DFT results

DFT (PBEsol) predicts that the (001) surface of MgRhZn (I4/mmm) (6.8 Å film) has a workfunction of 3.92 eV.